[r2SCAN] Li2PtH6 (space group Fm-3m): field gradient Vzz (Li) = 0.00 ×10²¹ V/m², field gradient Vzz (Pt) = 0.00 ×10²¹ V/m², field gradient Vzz (H) = 1.28 ×10²¹ V/m², field gradient's asymmetry (H) = 0.00, quadrupole coupling size (H) = 0.089 MHz, highest NQR line (H) = 0.067 MHz
[r2SCAN+rVV10] Sr2NiPt (space group R3m, rhombohedral) (remark: metallic, and in good metals electrons carry most of the heat): bulk over shear modulus = 2.32, longitudinal sound speed = 2.94 km/s, transverse sound speed = 1.54 km/s, mean sound speed = 1.72 km/s, Debye temperature = 164 K, minimum lattice thermal conductivity = 0.34 W/(m K)
[r2SCAN] CaNi3ZnC (space group P6/mmm, hexagonal): reflectance (450 nm) = 45 %, reflectance (550 nm) = 51 %, reflectance (633 nm) = 53 %, reflectance (650 nm) = 52 %
[r2SCAN+rVV10] PaOBrCl (space group R3m, rhombohedral): interband ε2 (3 eV) = 0.42, interband ε2 (5 eV) = 3.2
[r2SCAN+rVV10] KTlGa2Cl8 (space group R-3, rhombohedral): calculated band gap = 5.32 eV
[r2SCAN] ZnV2S4 (space group Ima2, orthorhombic): hole mass (along a) = 4.5 m_e, hole mass (along c) = 4.6 m_e, hole mass (along b) = 13 m_e
[HSE06] CrBr2Cl (space group C2/m, monoclinic): calculated least direct gap = 3.05 eV
[r2SCAN] VMnGe (space group Pnma, orthorhombic): bulk modulus = 91 GPa
[r2SCAN+rVV10] MnAu3Te4 (space group P-43m, cubic): states at the Fermi level = 0.43 per eV per atom
[HSE06] Sb8S3 (space group R-3m, rhombohedral): calculated band gap = 0.00 eV
[r2SCAN] Ba4RhAg2 (space group C2/m, monoclinic): formation energy = -0.22 eV/atom
[r2SCAN] ScPd2Sb (space group I4/mmm, tetragonal): formation energy = -0.86 eV/atom
[r2SCAN] KFePd3O8 (space group Cm): distance to the next valence band of its spin = 0.34 eV
[r2SCAN] CaNi3CuB (space group P6/mmm, hexagonal): shear modulus = 68.3 GPa, Young's modulus = 176 GPa, Poisson ratio = 0.29, density = 6.44 g/cm³, hydrostatic bulk modulus = 137 GPa, universal anisotropy index = 0.09
[r2SCAN] Sc4SiTe2Se (space group P2/m, monoclinic): interband ε2 (0.5 eV) = 10, interband ε2 (0.75 eV) = 4.7, interband ε2 (1 eV) = 6.8, interband ε2 (1.25 eV) = 9.6, interband ε2 (1.5 eV) = 11, interband ε2 (2 eV) = 11
[r2SCAN] potassium selenate (space group Pnma, orthorhombic): field gradient Vzz (Se) = -0.94 ×10²¹ V/m², field gradient's asymmetry (Se) = 0.73
[HSE06] K3Ho2ErSe6 (space group C2/m, monoclinic) (remark: 4f levels left out): calculated least direct gap = 3.30 eV
[r2SCAN] CuAg3 (space group C2/m, monoclinic): mean Bader basin volume (Cu) = 12.5 Å³, mean Bader basin volume (Ag) = 17.0 Å³
[r2SCAN] RbBe2RhF8 (space group R-3m, rhombohedral): electron density of states mass = 22 m_e, effective density of conduction states at 300 K = 2.7e+21 per cm³, distance to the next conduction band = 0.01 eV, hole mass = 10 m_e, hole density of states mass = 30 m_e, effective density of valence states at 300 K = 4.1e+21 per cm³
[r2SCAN+rVV10] lanthanum diantimonide (space group Cmce, orthorhombic): interband ε2 (0.5 eV) = 36, interband ε2 (0.75 eV) = 25, interband ε2 (1 eV) = 15, interband ε2 (1.25 eV) = 14, interband ε2 (1.5 eV) = 12, interband ε2 (2 eV) = 11
[r2SCAN+U] DyFe3(BO3)4 (space group P3121): nearest neighbours (B–O) = 1.36 Å, nearest neighbours (Fe–O) = 1.97 Å, nearest neighbours (Dy–O) = 2.31 Å
[r2SCAN+U+rVV10 shifted to the HSE06 gap] CsCoBr4 (space group I4122): refractive index at 589 nm (across c) = 1.99, refractive index at 589 nm (along c) = 2.21
[r2SCAN] Ta4SiSe8 (space group F-43m, cubic): reflectance (450 nm) = 35 %, reflectance (550 nm) = 33 %, reflectance (633 nm) = 37 %, reflectance (650 nm) = 38 %
[r2SCAN] PdZn2In (space group Cmcm, orthorhombic): formation energy = -0.28 eV/atom
[r2SCAN] CaZn3Sn4O12 (space group Im-3, cubic): field gradient's asymmetry (Sn) = 0.00, field gradient Vzz (O) = -6.96 ×10²¹ V/m², field gradient's asymmetry (O) = 0.99, quadrupole coupling size (O) = 4.31 MHz, highest NQR line (O) = 1.14 MHz
[r2SCAN] Sr2Mo2N5 (space group Pmm2, orthorhombic): mean Bader charge (Sr) = 1.54 e, mean Bader charge (Mo) = 2.07 e, mean Bader charge (N) = -1.44 e
[r2SCAN+rVV10] CsLiSbCl6 (space group P312, trigonal): electron mass (in the ab plane) = 7.0 m_e
[r2SCAN] La2CoNi (space group P2_1/m, monoclinic): states at the Fermi level = 0.75 per eV per atom
[HSE06] RbTl2TiCl6 (space group P-1): sizes of the largest moments within atomic spheres (Ti) = 0.82 μB
[r2SCAN+rVV10] Ca2Sc2Sb2P (space group I4/mmm, tetragonal): mean Bader basin volume (Ca) = 16.2 Å³, mean Bader basin volume (Sc) = 12.0 Å³, mean Bader basin volume (Sb) = 52.6 Å³, mean Bader basin volume (P) = 27.3 Å³
[HSE06] Ba2SrIn2Sb4 (space group C2/m): calculated band gap with spin-orbit coupling = 0.00 eV
[r2SCAN+rVV10] CsRb2OsCl8 (space group P2/m, monoclinic): net magnetic moment = 0.00 μB/atom